First-principles data

compound & system & functional & remark & result \\
\hline
scandium-doped wurtzite GaN (33.3% of cation sites) & (0001) epitaxial film, biaxial strain of 0%, alloy modelled by one Ga$_{32}$Sc$_{16}$N$_{48}$ SQS, spatially uniform P reversal passing through hexagonal BN-like layers & r2SCAN+rVV10 & - & transition-state cell volume normalised by the number of cation sites 22.76 Å^3; axial ratio c/a at the transition state 1.464; theoretical bandgap energy (at the transition state) 2.48 eV \\
zinc- and titanium-codoped wurtzite GaN, with 16.7% and 16.7% of cation sites occupied, respectively & (0001) film, in-plane biaxial strain 0%, a single quasi-random Ga$_{32}$Zn$_{8}$Ti$_{8}$N$_{48}$ configuration & r2SCAN+rVV10 & - & V per cation 23.11 Å^3; unit-cell c/a ratio 1.615; mean dimensionless internal parameter, u 0.3787; σ$_{in}$-plane, mean (+ tensile, − compressive) 0.0 GPa \\
Ti-substituted Pca2₁ HfO$_{2}$, 6.25% of cation sites & (111) epitaxial film, biaxial strain of +2%, alloy modelled by one Hf$_{30}$Ti$_{2}$O$_{64}$ SQS, spatially uniform switching via a tetragonal structure & r2SCAN+rVV10 & the tetragonal structure is distorted & transition-state cell volume normalised by the number of cation sites 33.53 Å^3; theoretical bandgap energy (at the transition state) 3.62 eV \\
antipolar orthorhombic (Pbca) ZrO2 with Cd on 3.12% of the cation sites and compensating vacancies on 1.56% of the O sites & stress-free, one quasi-random Zr31CdO63 cell & r2SCAN+rVV10 & - & V per cation 33.79 Å^3 \\
Pca2₁ Hf$_{0.5}$Zr$_{0.5}$O$_{2}$ with 3.12% Ca on cation sites, compensated by vacancies on 1.56% of O sites & zero pressure, single Zr$_{16}$Hf$_{15}$CaO$_{63}$ SQS realization, lowest switching path found with all atoms free to move independently, 32 f.u. & r2SCAN+rVV10 & - & transition-state cell volume normalised by the number of cation sites 33.62 Å^3; theoretical bandgap energy (at the transition state) 4.42 eV \\
Dy-doped rocksalt GaN with 25% of the cation sites substituted & fully relaxed, single Ga$_{36}$Dy$_{12}$N$_{48}$ SQS & r2SCAN+rVV10 & - & V per cation 22.62 Å^3 \\
Sn-substituted Pca2₁ HfO$_{2}$, 12.5% of cation sites & stress-free, one Hf$_{28}$Sn$_{4}$O$_{64}$ SQS, homogeneous ferroelectric reversal along the tetragonal-mediated path & r2SCAN+rVV10 & the tetragonal structure is no minimum here, so the path may pass by others & transition-state cell volume normalised by the number of cation sites 33.31 Å^3; theoretical bandgap energy (at the transition state) 4.32 eV \\
magnesium- and silicon-codoped wurtzite AlN, with 8.33% and 8.33% of cation sites occupied, respectively & zero pressure, single Al$_{40}$Mg$_{4}$Si$_{4}$N$_{48}$ SQS realization, uniform (no nucleation or domain walls) switching through the layered hexagonal structure & r2SCAN+rVV10 & - & transition-state cell volume normalised by the number of cation sites 19.68 Å^3; axial ratio c/a at the transition state 1.304; theoretical bandgap energy (at the transition state) 3.59 eV \\
gadolinium-doped wurtzite AlN (16.7% of cation sites) & (0001) film, in-plane biaxial strain 0%, a single quasi-random Al$_{40}$Gd$_{8}$N$_{48}$ configuration & r2SCAN+rVV10 & - & V per cation 23.03 Å^3; unit-cell c/a ratio 1.582; mean dimensionless internal parameter, u 0.3852; σ$_{in}$-plane, mean (+ tensile, − compressive) 0.0 GPa \\
antipolar orthorhombic (Pbca) ZrO2 with Sr on 3.12% of the cation sites and compensating vacancies on 1.56% of the O sites & clamped to the polar phase's (111) plane at +3% biaxial strain, in its own lowest orientation, one quasi-random Zr31SrO63 cell & r2SCAN+rVV10 & - & V per cation 35.26 Å^3; σ$_{in}$-plane, mean (+ tensile, − compressive) 9.6 GPa \\
yttrium-doped Al$_{0.75}$Sc$_{0.25}$N, hexagonal BN-like polymorph with planarity enforced, 8.33% cation-site doping & wz (0001) in-plane lattice, ε$_{∥}$ = 0%, 1 SQS, Al$_{32}$Sc$_{12}$Y$_{4}$N$_{48}$ & r2SCAN+rVV10 & - & V per cation 21.32 Å^3; unit-cell c/a ratio 1.391; σ$_{in}$-plane, mean (+ tensile, − compressive) -24.3 GPa \\
polar orthorhombic (Pca21) ZrO2 with In on 6.25% of the cation sites and Ta on 6.25% of the cation sites & stress-free, one quasi-random Zr28In2Ta2O64 cell, uniform polarization reversal with oxygen crossing the cation planes, through Pbcm & r2SCAN+rVV10 & - & transition-state cell volume normalised by the number of cation sites 33.00 Å^3; theoretical bandgap energy (at the transition state) 4.25 eV \\
Ti-substituted Pca2₁ ZrO$_{2}$, 6.25% of cation sites & in-plane lattice fixed to the polar phase's (111) plane at -2% biaxial strain, most stable orientation of this phase, one Zr$_{30}$Ti$_{2}$O$_{64}$ special quasirandom structure & r2SCAN+rVV10 & - & V per cation 32.79 Å^3; σ$_{in}$-plane, mean (+ tensile, − compressive) -8.1 GPa \\
polar orthorhombic (Pca21) ZrO2 with V on 12.5% of the cation sites and N on 6.25% of the anion sites & stress-free, one quasi-random Zr28V4O60N4 cell & r2SCAN+rVV10 & the polar phase is strongly distorted; a more distorted form of the stress-free polar phase is lower & V per cation 33.93 Å^3; mean displacement of the anions along the polar axis from the cubic fluorite positions 0.173 angstrom \\
polar Pca2₁ Hf$_{0.5}$Zr$_{0.5}$O$_{2}$ with cation-site La and anion-site F fractions of 6.25% and 3.12% respectively & fully relaxed, single Hf$_{15}$Zr$_{15}$La$_{2}$O$_{62}$F$_{2}$ SQS & r2SCAN+rVV10 & - & V per cation 34.35 Å^3; mean displacement of the anions along the polar axis from the cubic fluorite positions 0.276 angstrom \\
wurtzite GaN with Zn on 25% of the cation sites and Hf on 25% of the cation sites & stress-free, one quasi-random Ga24Zn12Hf12N48 cell, lowest unconstrained path found for polarization reversal in 48 formula units & r2SCAN+rVV10 & - & transition-state cell volume normalised by the number of cation sites 25.01 Å^3; axial ratio c/a at the transition state 1.575; theoretical bandgap energy (at the transition state) 1.56 eV \\
ZrO$_{2}$:Ge (antipolar Pbca, 12.5% of cation sites, adjacent cation planes ⊥ polar-phase b filled sequentially) & fully relaxed Zr$_{28}$Ge$_{4}$O$_{64}$ supercell & r2SCAN+rVV10 & - & V per cation 33.08 Å^3 \\
antipolar Pbca ZrO$_{2}$ co-doped with 3.12% Gd and 3.12% Sc on the cation sublattice and charge-compensated by 1.56% vacancies on the O sublattice & fully relaxed, single Zr$_{30}$GdScO$_{63}$ SQS & r2SCAN+rVV10 & - & V per cation 33.85 Å^3 \\
planar-constrained layered hexagonal phase of Al$_{0.67}$Sc$_{0.33}$N with 2.08% of the cations replaced by Ca and 2.08% of the anions by O & fully relaxed, single Al$_{31}$Sc$_{16}$CaN$_{47}$O SQS & r2SCAN+rVV10 & - & V per cation 22.03 Å^3; unit-cell c/a ratio 1.249 \\
yttrium-doped wurtzite GaN (8.33% of cation sites) & film orientation (0001), +1% biaxial strain, single quasi-random Ga$_{44}$Y$_{4}$N$_{48}$ supercell, lowest unconstrained path located for switching 48 formula units & r2SCAN+rVV10 & - & transition-state cell volume normalised by the number of cation sites 24.23 Å^3; axial ratio c/a at the transition state 1.609; theoretical bandgap energy (at the transition state) 2.01 eV \\
Ce-substituted Pca2₁ ZrO$_{2}$, 6.25% of cation sites & (111) epitaxial film, biaxial strain of -1%, alloy modelled by one Zr$_{30}$Ce$_{2}$O$_{64}$ SQS, spatially uniform switching via a tetragonal structure & r2SCAN+rVV10 & - & transition-state cell volume normalised by the number of cation sites 34.13 Å^3; theoretical bandgap energy (at the transition state) 2.61 eV \\
antipolar orthorhombic (Pbca) ZrO2 with Sn on 3.12% of the cation sites and uncompensated vacancies on 1.56% of the O sites & stress-free, one quasi-random Zr31SnO63 cell & r2SCAN+rVV10 & - & V per cation 33.70 Å^3 \\
Al/Nb co-substituted HfO$_{2}$ (monoclinic, P21/c) with cation fractions of 6.25% and 6.25%, respectively & in-plane lattice fixed to the polar phase's (001) plane at 0% biaxial strain, most stable orientation of this phase, one Hf$_{28}$Al$_{2}$Nb$_{2}$O$_{64}$ special quasirandom structure & r2SCAN+rVV10 & - & V per cation 33.64 Å^3; σ$_{in}$-plane, mean (+ tensile, − compressive) 1.2 GPa \\
polar orthorhombic (Pca21) Hf0.5Zr0.5O2 with Gd on 6.25% of the cation sites and compensating vacancies on 1.56% of the O sites & (001) film at +3% biaxial strain, one quasi-random Hf15Zr15Gd2O63 cell, lowest unconstrained path found for polarization reversal in 32 formula units & r2SCAN+rVV10 & 4f levels left out & transition-state cell volume normalised by the number of cation sites 35.55 Å^3; theoretical bandgap energy (at the transition state) 3.80 eV \\